Zn2BeMg2Te5 (No. 119) was studied in r²SCAN, where its calculated smallest direct gap equals 2.386 eV.
Na2AgRhCl6 (Fm-3m) was studied in HSE, where its calculated smallest direct gap equals 2.361 eV and its harmonic mean of the directional hole effective masses equals 2.272 m0.